First-principles data

[MACE-MPA-0 (machine-learned potential)] Na4MnFeCl8 [P2/m]: bulk modulus = 21 GPa